Computed values

amorphous InGaZnO4 of low density (5.24 g/cm³), Ga atom (bonded to 4 O; 3.47 Å from the defect) at an O vacancy holding one H (charge +1; as H on metal; the missing O was bonded to 2 Ga and 1 Zn; nearest metals Ga at 1.9 Å, Zn at 2.7 Å, Ga at 3.1 Å, Zn at 3.2 Å and Ga at 3.3 Å) | DFT (r2SCAN) (remark: not checked against measurements; a learned potential made the glass; without the cell's charged background, about 0.2 eV higher per unit of positive charge; with the core hole its sign may differ) | initial-state Ga 1s binding-energy shift (relative to its element's mean in the defect-free film): -0.07 eV | initial-state Ga 1s binding-energy shift (relative to the same atom without the defect): 0.10 eV